scalar-relativistic CCSD(T) predicts that the Mg–Ir pair (neutral atoms, isolated) (collision: head-on, energy: CM frame, electronic state: lowest found) (remark: not checked against measurements; lacks spin-orbit coupling, which matters here) has a distance of closest approach r_0 at E = 10 eV of 1.540 Å, a distance of closest approach r_0 at E = 30 eV of 1.288 Å and a distance of closest approach r_0 at E = 100 eV of 1.017 Å. transition-state theory on r²SCAN+rVV10 gives the reaction S-S + HF → S-F + H-S of one molecule with one S-S bond in vitreous GeS₂ (at one 2.05 Å bond picked for a low transition state and as typical, with the attacked S bonded to 1 S and 1 Ge, and the leaving S to 1 S and 1 Ge at an angle of 100° to the bond) (remark: not checked against measurements; a learned potential made the glass; other bonds change too; may be several orders of magnitude too high; the highest of 2 saddles; a higher saddle may lie on the way; no tunnelling or back reaction) a log10 of the first-order rate constant in s⁻¹ at 25 °C for a molecule adjacent to the bond of -27.7 and a reaction rate per bond at 25 °C in equilibrium with a gas reservoir at 1 bar (log10 of the value in s⁻¹) of -28.2.